First-principles data

- InYZn [P-62m]: mBEEF (remark: doubtful: it includes the strain energy of another functional's geometry) formation energy -0.55 eV/atom
- Cd1 O4 Si1 Zn1 [P2/m]: DFT-r2SCAN Si-site bond length averaged over the 6 nearest neighbours 1.825 Å
- Ruddlesden-Popper Ba2ZrO4: HSE06+BSE reflectivity at 589 nm 13.59 %, n at 589 nm 2.168
- ordered Ru2Si0.5Ge0.5 [Pmn2_1]: DFT-r2SCAN formation energy -0.24 eV/atom
- C6 Si3 Ti2 W1 [P3m1]: PET-OMat-S (machine-learned potential) softest optical mode frequency at q = 0 (negative if unstable) 51.21 cm^-1
- carbon disulfide [P4_2/mnm], at 0.5 gigapascals: HSE06+D3 computed direct band gap 3.842 eV
- GeSnSeTe [P63mc]: vdW-DF hole effective mass (harmonic mean over directions) 0.482 m₀
- ordered NbCoSi0.5Ge0.5 [P-4m2]: MACE-MPA-0 (machine-learned potential) formation energy -0.46 eV/atom
- VHf2TaSi4 [Pmmm]: r2SCAN+rVV10 (remark: doubtful: it includes the strain energy of another functional's geometry) formation energy -0.32 eV/atom
- TiNb2MoS8 [Imm2]: rev-vdW-DF2 N(E) within ~0.4 eV of EF 0.653 states/eV per atom
- Ag3 Ga2 Se6 Y1 [I-4]: DFT-HSE06 calculated density 5.267 g/cm3, average nearest-neighbour interatomic distance 2.511 Å, unit-cell edge length a 6.051 Å, unit-cell parameter c 35.33 Å, Y-site bond length averaged over the 4 nearest neighbours 2.730 Å
- Ag2 P2 Sn1 [P-3m1]: MS-B86bl (remark: doubtful: it includes the strain energy of another functional's geometry) formation energy 0.19 eV/atom
- Al2 Ca2 Se5 [P-3m1]: HSE06+D3 computed direct band gap 1.760 eV, shear modulus (VRH average) 16.90 GPa, Hill Young's modulus EH 42.80 GPa, elastic stiffness constant C11 80.24 GPa, elastic stiffness constant C12 29.63 GPa, elastic stiffness constant C13 12.10 GPa
- Co1 Ge1 Hf2 [P2_1/m]: DFT-PBEsol N(E) within ~0.2 eV of EF 0.909 states/eV per atom
- Mg2 Pb1 Se2 Te1 [Cmc2_1]: PBE0 computed energy gap 3.08 eV
- Ni1 Rh3 Ta12 [Fm-3]: DFT-PBEsol formation energy -0.26 eV/atom
- C5H5NO3S [P21/c], at 4 GPa: DD-RSH-CAM computed direct band gap 5.603 eV
- ZnMnAsO [P4/nmm], spins parallel: DFT-HSE06 magnetic moment per atom 1.11 μB/atom
- Al1 Cu1 Pd2 [P4/mmm]: DFT-r2SCAN N(E) within ~0.2 eV of EF 0.188 states/eV per atom, mean Fermi velocity ⟨vF⟩ 7.003 10⁵ m/s
- Fe1 Ni1 Pt1 [Amm2]: DFT-PBEsol volume per atom 12.4 Å^3/atom
- ordered AlP0.4As0.2Sb0.4 [I-4m2]: DFT-r2SCAN bulk elastic modulus 72 GPa
- TlCrF6 [R-3]: r2SCAN+rVV10 maximum spin magnetic moment on a single atom 2.527 μ_B, orbital moment of the most magnetic element -0.028 μ_B
- Al1 Ba2 Bi1 O6 [I4/mmm], same cell size and shape as Sr2AlBiO6: DFT-HSE06 average nearest-neighbour interatomic distance 2.094 Å, Ba-site bond length averaged over the 8 nearest neighbours 2.799 Å
- NbWB2 [Amm2]: DFT-r2SCAN formation energy -0.63 eV/atom
- Al4Se4TeS [Pmm2], -1.5% biaxial strain in the (100) plane: mBJ electron band mass 0.56 m₀
- Br1 Cl2 Li2 Rb1 [Immm], under uniaxial strain of +1.6% in the [010] direction: r2SCAN+rVV10 electron band mass 0.40 m₀
- As2 Co5 Y2 [P4/mmm]: PET-OMat-S (machine-learned potential) formation energy -0.34 eV/atom
- Ca2 Rh1 [Pnma]: optB88-vdW computed energy gap 0.00 eV
- C7H5IO2 [P2_1]: HSE06+BSE Eb (lowest direct exciton) 1.324 eV, lowest dipole-allowed exciton energy 2.453 eV
- pyrochlore Bi2Sn2O7 [Fd-3m], +2% biaxial strain in the (110) plane: PET-OMAD-S (machine-learned potential) volume per atom 13.9 Å^3/atom
- Ni2In-type Mn2Sn [P63/mmc], no spin: DFT-r2SCAN computed energy gap 0.00 eV
- Bi3 Co1 Mn1 [Cmmm], [001]–[010] shear strain: +1.8%: PBEsol+DMFT highest long-lived on-site d-electron moment in the paramagnetic (PM) phase 3.742 μ_B, max. d-shell μ_inst 3.849 μ_B